In₃Ga₂Al₂P₇ (R3m, rhombohedral), neutral V_{P} center (site 5 of 7), 42-atom simulation cell / vdW-DF2 (remark: doubtful) / M_tot per cell 0.299 μB / largest single-site spin moment (m_max) 0.035 μB
SiS₂ (P2₁/c, monoclinic), Cr_{Si} center, 1 out of 12 / LDA / M_tot per cell 2 μB / largest single-site spin moment (m_max) 2.139 μB